DFT results

1. NaLiGa2Se4 (I-4, tetragonal): r²SCAN+rVV10 in-plane electron effective mass m*ab 0.27 m₀, electron effective mass along c 0.29 m₀
2. CaBi2O5 (Pbca): DFT (r2SCAN) electron effective mass along c 0.49 m₀, electron effective mass along the a axis 0.52 m₀, conduction-band effective mass along b 0.99 m₀